Simulation summary

We ran r²SCAN+rVV10 on an α-In2Se3-type monolayer of Al2SeTe2 (Te-Al-Se-Al-Te from the bottom) (coherent polarization switching at fixed lattice, from fourfold-coordinated metal at the bottom and sixfold at the top, s = path length over all atoms) (remark: not checked against measurements) and found that its height of the middle anion above the metals' mean at s = 2.04 Å is 0.06 Å and its height of the middle anion above the metals' mean at s = 2.29 Å is 0.00 Å.